Calculated properties

* Y2O3, As migration by the interstitial mechanism, bixbyite, charge +3: HSE06 (remark: this method missed its lab check) ΔE<sub>m</sub> for three-dimensional migration 2.08 eV
* stannite Cu<sub>2</sub>CdSiTe<sub>4</sub> (space group I-42m, no. 121), Cu<sub>Cd</sub>: r2SCAN+rVV10 with HSE06 band edges (0/−) CTL above the VBM 0.04 eV, (0/−) CTL below the CBM 1.25 eV